First-principles data

CoNi₂TeO₆ in R3, neutral antisite Te on the Ni sublattice (site 1 of 2), simulation box of 40 atoms / PBE (remark: doubtful: the moment doesn't fit the electron count, so bands are partly filled on this k-mesh) / calculated gap between filled and empty levels: 0.000 eV
calcite LuBO3 in R-3c, Si substituting for B, 1 in 6 / PBE (remark: doubtful) / calculated gap between filled and empty levels: 1.041 eV
Ge₂SbAsTe₅ in P3m1, I replacing Te (next to 3 Ge and 3 Sb), x_I = 5% / rev-vdW-DF2 / calculated gap between filled and empty levels: 0.000 eV
SnGeSi in P3m1, As substituting for Ge (site 4 of 4), 25% As / PBEsol / calculated gap between filled and empty levels: 0.000 eV
rhombohedral ZnIn₂S₄ in R3m, Sn replacing In (6-fold site), x_Sn = 12.5% / LDA (remark: doubtful: the moment doesn't fit the electron count, so bands are partly filled on this k-mesh) / calculated gap between filled and empty levels: 0.000 eV
In₈P₃As₂Sb₃ in Pm, Pb replacing In (next to 2 As, 1 P and 1 Sb), x_Pb = 12.5% / r²SCAN / calculated gap between filled and empty levels: 0.000 eV
LiGaGe-type LiZnSb, S replacing Sb, x_S = 25% / PW91 / calculated gap between filled and empty levels: 0.000 eV
pilsenite (Bi4Te3) in R-3m / PBE+D3(BJ) / calculated gap between filled and empty levels: 0.138 eV
Hf4SeS3Te4, neutral Se-on-Te antisite (site 1 of 2) in a sheet, 36-atom cell / PBE / calculated gap between filled and empty levels: 0.000 eV
rock-salt SnSe in Fm-3m, neutral Sn vacancy, 32-atom cell / RPBE / calculated gap between filled and empty levels: 0.000 eV
ZrSiS in P4/nmm / r²SCAN+D3(BJ) / calculated gap between filled and empty levels: 0.000 eV
WMo₃Se₂Te₆ in P3m1, Bi replacing Mo (site 1 of 3), 1/9 substitution / rVV10 (remark: doubtful: the moment doesn't fit the electron count, so bands are partly filled on this k-mesh) / calculated gap between filled and empty levels: 0.000 eV